Calculated properties

| Formula | Symmetry | System | Theory | Result |
|---|---|---|---|---|
| Ag3 Ti4(110) slab | I4/mmm, #139 | slab thickness = 6.1 Å | DFT (r2SCAN) | average nearest-neighbor distance 2.784 Å; film thickness measured between the outermost atomic centers 4.139 Å; shortest interatomic distance 2.725 Å |
| Al2 Cu1 Ti1(11-20) slab | R-3m, #166 | slab thickness = 7.1 Å | DFT (r2SCAN) | average nearest-neighbor distance 2.577 Å; film thickness measured between the outermost atomic centers 5.598 Å; shortest interatomic distance 2.451 Å |
| Ga2 Ge4 Ir4 Sr1 | - | (001) surface slab, around 9 Å in thickness, indices relative to the ordered structure's axes, outermost Ge exchanged for Pb | DFT (PBEsol) | average nearest-neighbor distance 2.533 Å; z_max − z_min of the atomic positions 8.799 Å; distance from a substituted site to the nearest host atom in the film 2.839 Å |
| Co1 Ir3 Ru3(11-20) slab | R3m, #160 | slab thickness = 4.0 Å | DFT (PBEsol) | average nearest-neighbor distance 2.470 Å; film thickness measured between the outermost atomic centers 2.484 Å; shortest interatomic distance 2.272 Å |
| triiron boride(010) slab | Pnma, #62 | slab thickness = 6.5 Å | DFT (PBEsol) | average nearest-neighbor distance 2.031 Å; film thickness measured between the outermost atomic centers 5.655 Å; shortest interatomic distance 2.008 Å |
| Ga1 Hf3 Sb2 Zr3(10-10) slab | P-62m, #189 | slab thickness = 19.5 Å | DFT (r2SCAN) | average nearest-neighbor distance 2.833 Å; film thickness measured between the outermost atomic centers 17.80 Å; shortest interatomic distance 2.675 Å |
| Ni3 Ta1(0001) slab | R-3m, #166 | slab thickness = 19.2 Å | DFT (r2SCAN) | average nearest-neighbor distance 2.511 Å; film thickness measured between the outermost atomic centers 17.05 Å; shortest interatomic distance 2.476 Å |
| K2AgVCl6 | P-3m1 | (10-10) surface, 17.8 Å film | DFT (r2SCAN) | average nearest-neighbor distance 2.592 Å; film thickness measured between the outermost atomic centers 16.00 Å; shortest interatomic distance 2.385 Å |